Calculated properties

Mo3Co2N (P4_132) was studied in r2SCAN, where its formation energy equals -0.15 eV/atom.

Cd2Te3O9 (P21/c) was studied in r²SCAN+rVV10, where its formation energy equals -1.25 eV/atom.

Ca7BiZr8(BO3)16 (P-1) was studied in PBE0, where its formation energy equals -2.97 eV/atom.

Sr2Cu6P5 (I4/mmm) was studied in PBEsol, where its formation energy equals -0.51 eV/atom.

Within r2SCAN, Hf8Ti15RuO48 (P1) is found to have a formation energy of -3.35 eV/atom.

cubic CaNbO3 was studied in r²SCAN+rVV10, where its formation energy equals -3.02 eV/atom.

Within r2SCAN, ZrIrAl5 (P4/mmm) is found to have a formation energy of -0.69 eV/atom.

Within HSE06, SrGaN (P4/nmm) is found to have a formation energy of -0.56 eV/atom.

Within r2SCAN, Ti8CN3 (Cmmm) is found to have a formation energy of -1.29 eV/atom.

Within r²SCAN+rVV10, ZrGa15Bi8P8 (C2) is found to have a formation energy of -0.18 eV/atom.

Within BEEF-vdW, Zr2Ge (I4/mcm) is found to have a formation energy of -0.72 eV/atom.

Within r2SCAN, Hf7Te (Fm-3m) is found to have a formation energy of -0.08 eV/atom.